Simulation summary

the bond-breaking step MoOCl3* → MoCl3* + O* on aluminum-precovered molybdenum (110), 14.3 Al nm⁻² (1.12 nm² of surface per periodic cell) was studied in rev-vdW-DF2 (remark: further bonds break past the saddle), where its Mo-O bond length in the transition state (breaking bond) equals 2.62 Å, its ν_imag of the transition state (magnitude, slab frozen) equals 78 cm⁻¹, its net adsorbate charge at the transition state from Bader analysis equals -3.94 e and its change in forward activation energy on including zero-point energy equals -0.03 eV.